First-principles data

When Rhᵢ migration in tantalum diboride (TaB₂) (space group P6/mmm) is calculated with DFT-r2SCAN, the magnetic moment of Rh in the lowest-energy state is 0 Bohr magnetons, the defect-induced volume change upon relaxation, lowest-energy state is 24.2 Å³ and the shortest Rh-B distance in the lowest-energy state is 1.99 Å.